1. CsAuC$_{2}$ in P4$_{2}$/mmc, no. 131: PET-MAD-S 1.6 (machine-learned potential) volume per atom 29.8 Å³ per atom
2. AlGaTeSe$_{2}$ in Cm, no. 8: PET-MAD-S 1.6+D3(BJ) (machine-learned potential) volume per atom 24.9 Å³ per atom